DFT results

Compound	Space group	System	Method	Remark	Result
Ni2ZrAl	Fm-3m	averaged over orientations, single crystal with fully diffuse surfaces	RPBE + a Boltzmann size-effect model	not checked against measurements; its bulk resistivity comes from a calculation that missed its lab check; the lattice has imaginary phonons at 295 K in one or more functionals	film resistivity ρ at t = 5 nm, T = 295 K 70.1 micro-ohm cm; film resistivity ρ at t = 10 nm, T = 295 K 64.4 micro-ohm cm; film resistivity ρ at t = 20 nm, T = 295 K 61.7 micro-ohm cm; film resistivity ρ at t = 50 nm, T = 295 K 60.2 micro-ohm cm
Pt2Mo-type Ni2V	Immm	(110) single crystal, in-plane transport perpendicular to [1-10], fully diffuse surface scattering (p = 0)	r2SCAN + a Boltzmann size-effect model	not checked against measurements; its bulk resistivity comes from a calculation that missed its lab check	film resistivity ρ at t = 5 nm, T = 295 K 71.2 micro-ohm cm; film resistivity ρ at t = 10 nm, T = 295 K 57.3 micro-ohm cm; film resistivity ρ at t = 20 nm, T = 295 K 49.9 micro-ohm cm
NbRh3	P63/mmc	(10-10) top surface, current along [0001], single crystal with fully diffuse surfaces	r2SCAN + a Boltzmann size-effect model	not checked against measurements; its bulk resistivity comes from a calculation that missed its lab check	film resistivity ρ at t = 5 nm, T = 295 K 15.0 micro-ohm cm; film resistivity ρ at t = 10 nm, T = 295 K 12.8 micro-ohm cm; film resistivity ρ at t = 20 nm, T = 295 K 11.6 micro-ohm cm
Au5Sr	P6/mmm	(10-10) single crystal, in-plane transport perpendicular to [0001], fully diffuse surface scattering (p = 0)	r2SCAN + a Boltzmann size-effect model	not checked against measurements; its bulk resistivity comes from a calculation that missed its lab check	film resistivity ρ at t = 5 nm, T = 295 K 33.9 micro-ohm cm; film resistivity ρ at t = 10 nm, T = 295 K 28.7 micro-ohm cm; film resistivity ρ at t = 20 nm, T = 295 K 25.7 micro-ohm cm
Pd2LuSi2	I4/mmm	monocrystalline, zero surface specularity, mean over crystallographic orientations	PBEsol + a Boltzmann size-effect model	not checked against measurements; its bulk resistivity comes from a calculation that missed its lab check	film resistivity ρ at t = 5 nm, T = 295 K 30.8 micro-ohm cm; film resistivity ρ at t = 10 nm, T = 295 K 24.7 micro-ohm cm; film resistivity ρ at t = 20 nm, T = 295 K 21.4 micro-ohm cm; film resistivity ρ at t = 50 nm, T = 295 K 19.5 micro-ohm cm
L21 AlScCu2	-	(111) single crystal, in-plane transport perpendicular to [10-1], fully diffuse surface scattering (p = 0)	r2SCAN + a Boltzmann size-effect model	not checked against measurements; its bulk resistivity comes from a calculation that missed its lab check	film resistivity ρ at t = 5 nm, T = 295 K 30.1 micro-ohm cm; film resistivity ρ at t = 10 nm, T = 295 K 21.7 micro-ohm cm; film resistivity ρ at t = 20 nm, T = 295 K 17.2 micro-ohm cm
hcp Ru	P6_3/mmc	monocrystalline, zero surface specularity, mean over crystallographic orientations	r2SCAN + a Boltzmann size-effect model	-	film resistivity ρ at t = 5 nm, T = 295 K 11.3 micro-ohm cm; film resistivity ρ at t = 10 nm, T = 295 K 8.93 micro-ohm cm; film resistivity ρ at t = 20 nm, T = 295 K 7.66 micro-ohm cm; film resistivity ρ at t = 50 nm, T = 295 K 6.91 micro-ohm cm
D022 Al3Nb	I4/mmm	averaged over orientations, single crystal with fully diffuse surfaces, D022 structure	PBEsol + a Boltzmann size-effect model	not checked against measurements; its bulk resistivity comes from a calculation that missed its lab check	film resistivity ρ at t = 5 nm, T = 295 K 90.6 micro-ohm cm; film resistivity ρ at t = 10 nm, T = 295 K 60.0 micro-ohm cm; film resistivity ρ at t = 20 nm, T = 295 K 42.5 micro-ohm cm; film resistivity ρ at t = 50 nm, T = 295 K 30.4 micro-ohm cm
alpha-WC	-	monocrystalline, zero surface specularity, mean over crystallographic orientations	PBEsol + a Boltzmann size-effect model	not checked against measurements; its bulk resistivity comes from a calculation that missed its lab check	film resistivity ρ at t = 5 nm, T = 295 K 33.5 micro-ohm cm; film resistivity ρ at t = 10 nm, T = 295 K 23.0 micro-ohm cm; film resistivity ρ at t = 20 nm, T = 295 K 17.1 micro-ohm cm; film resistivity ρ at t = 50 nm, T = 295 K 13.2 micro-ohm cm
InPtLi2	F-43m	monocrystalline with (110) top facet, current flow along [1-10], zero surface specularity	r2SCAN + a Boltzmann size-effect model	not checked against measurements; its bulk resistivity comes from a calculation that missed its lab check	film resistivity ρ at t = 5 nm, T = 295 K 15.1 micro-ohm cm; film resistivity ρ at t = 10 nm, T = 295 K 12.1 micro-ohm cm; film resistivity ρ at t = 20 nm, T = 295 K 10.4 micro-ohm cm
Mo3B2	P4/mbm	(101) single crystal, in-plane transport perpendicular to [010], fully diffuse surface scattering (p = 0)	r2SCAN + a Boltzmann size-effect model	not checked against measurements; its bulk resistivity comes from a calculation that missed its lab check	film resistivity ρ at t = 5 nm, T = 295 K 27.6 micro-ohm cm; film resistivity ρ at t = 10 nm, T = 295 K 24.1 micro-ohm cm; film resistivity ρ at t = 20 nm, T = 295 K 22.4 micro-ohm cm
BeAu2	I4/mmm	(101) single crystal, in-plane transport perpendicular to [010], fully diffuse surface scattering (p = 0)	r2SCAN + a Boltzmann size-effect model	not checked against measurements; its bulk resistivity comes from a calculation that missed its lab check	film resistivity ρ at t = 5 nm, T = 295 K 15.4 micro-ohm cm; film resistivity ρ at t = 10 nm, T = 295 K 12.0 micro-ohm cm; film resistivity ρ at t = 20 nm, T = 295 K 10.1 micro-ohm cm
Ru2Al3	I4/mmm	(111) top surface, current in that plane and perpendicular to [1-10], single crystal with fully diffuse surfaces	r2SCAN + a Boltzmann size-effect model	not checked against measurements; its bulk resistivity comes from a calculation that missed its lab check	film resistivity ρ at t = 5 nm, T = 295 K 55.2 micro-ohm cm; film resistivity ρ at t = 10 nm, T = 295 K 38.9 micro-ohm cm; film resistivity ρ at t = 20 nm, T = 295 K 29.9 micro-ohm cm
CrB-type AlHf	Cmcm	(010) single crystal, in-plane transport perpendicular to [100], fully diffuse surface scattering (p = 0)	r2SCAN + a Boltzmann size-effect model	not checked against measurements; its bulk resistivity comes from a calculation that missed its lab check	film resistivity ρ at t = 5 nm, T = 295 K 48.8 micro-ohm cm; film resistivity ρ at t = 10 nm, T = 295 K 42.9 micro-ohm cm; film resistivity ρ at t = 20 nm, T = 295 K 39.7 micro-ohm cm
AgPt5Si	P4/mmm	monocrystalline with (100) top facet, current flow along [010], zero surface specularity	r2SCAN + a Boltzmann size-effect model	not checked against measurements; its bulk resistivity comes from a calculation that missed its lab check	film resistivity ρ at t = 5 nm, T = 295 K 23.2 micro-ohm cm; film resistivity ρ at t = 10 nm, T = 295 K 18.3 micro-ohm cm; film resistivity ρ at t = 20 nm, T = 295 K 15.4 micro-ohm cm
AlRhLi2	F-43m	monocrystalline, zero surface specularity, mean over crystallographic orientations	r2SCAN + a Boltzmann size-effect model	not checked against measurements; its bulk resistivity comes from a calculation that missed its lab check	film resistivity ρ at t = 5 nm, T = 295 K 16.1 micro-ohm cm; film resistivity ρ at t = 10 nm, T = 295 K 11.9 micro-ohm cm; film resistivity ρ at t = 20 nm, T = 295 K 9.56 micro-ohm cm; film resistivity ρ at t = 50 nm, T = 295 K 8.17 micro-ohm cm
L12 In3Y	-	monocrystalline, zero surface specularity, mean over crystallographic orientations	r2SCAN + a Boltzmann size-effect model	not checked against measurements; its bulk resistivity comes from a calculation that missed its lab check	film resistivity ρ at t = 5 nm, T = 295 K 24.3 micro-ohm cm; film resistivity ρ at t = 10 nm, T = 295 K 18.9 micro-ohm cm; film resistivity ρ at t = 20 nm, T = 295 K 16.0 micro-ohm cm; film resistivity ρ at t = 50 nm, T = 295 K 14.3 micro-ohm cm
L12 AuCu3	Pm-3m	monocrystalline with (111) top facet, current flow along [10-1], zero surface specularity	r2SCAN + a Boltzmann size-effect model	not checked against measurements; its bulk resistivity comes from a calculation that missed its lab check	film resistivity ρ at t = 5 nm, T = 295 K 12.5 micro-ohm cm; film resistivity ρ at t = 10 nm, T = 295 K 7.86 micro-ohm cm; film resistivity ρ at t = 20 nm, T = 295 K 5.50 micro-ohm cm
PbHf2C MAX phase	-	monocrystalline, zero surface specularity, mean over crystallographic orientations	PBEsol + a Boltzmann size-effect model	not checked against measurements; its bulk resistivity comes from a calculation that missed its lab check	film resistivity ρ at t = 5 nm, T = 295 K 41.9 micro-ohm cm; film resistivity ρ at t = 10 nm, T = 295 K 32.2 micro-ohm cm; film resistivity ρ at t = 20 nm, T = 295 K 27.1 micro-ohm cm; film resistivity ρ at t = 50 nm, T = 295 K 24.1 micro-ohm cm
D022 Pd3Ta	-	monocrystalline, zero surface specularity, mean over crystallographic orientations	r2SCAN + a Boltzmann size-effect model	not checked against measurements; its bulk resistivity comes from a calculation that missed its lab check	film resistivity ρ at t = 5 nm, T = 295 K 24.3 micro-ohm cm; film resistivity ρ at t = 10 nm, T = 295 K 17.5 micro-ohm cm; film resistivity ρ at t = 20 nm, T = 295 K 13.7 micro-ohm cm; film resistivity ρ at t = 50 nm, T = 295 K 11.3 micro-ohm cm